DFT results

| Formula | Space group | System | Functional | ΔHf [eV atom⁻¹] |
|---|---|---|---|---|
| KAg2I3 | P21/m | - | HSEsol | -0.76 |
| Na4Be7P6 | C2 | - | GGA-PBE | -0.36 |
| NiTa3S6 | P6322 | - | r²SCANh | -1.22 |
| K2C2O5 | Pmc21 | - | r²SCAN | -1.74 |
| KZnP | P63/mmc | - | HSE | -0.53 |
| Th(SO4)(TeO3) | P21/c | - | r²SCAN | -2.23 |
| Gd6FeBi2 | P-62m | - | r²SCAN | -0.55 |
| LuOsB2 | Pnma | - | r²SCAN | -0.69 |
| U5Si3C | P63/mcm | spin-unpolarized | r²SCAN | -0.21 |
| RhPSe | P213 | - | r²SCAN | -0.74 |
| Rb2LiAlF6 | P-3m1 | - | r²SCAN | -3.46 |
| CeCr2Si2C | P4/mmm | - | r²SCAN | -0.44 |
| BaBe(BF4)F3 | P21 | - | r²SCAN | -3.62 |
| VRe3Ni2 | P-62m | - | r²SCAN | -0.01 |
| Cs2Rb2NiO5 | P-1 | - | r²SCAN+U | -1.16 |
| K2Li2GeS4 | C222 | - | HSE | -1.18 |